Calculated properties

| crystal | case | functional | remark | effective activation Gibbs energy at 25 °C (maximum rise above the lowest preceding minimum, reactants included) [kJ/mol] | lg(k/s⁻¹) per bond from Eyring theory at 25 °C and c(preassociated etchant) = 1 mol/L |
|---|---|---|---|---|---|
| cleavage of the Si–O bond in Si(CH3)3-OSiH3, a molecular model of low-k organosilicate glass, by aqueous HF + H3O⁺ | 3 further explicit waters, etchant at 1 mol/L, its parts already together, direct path with no adduct | DLPNO-CCSD(T)/CBS//B3LYP-D4 plus ωB97M-V/SMD solvation | this method missed its lab check | 87.6 | -2.6 |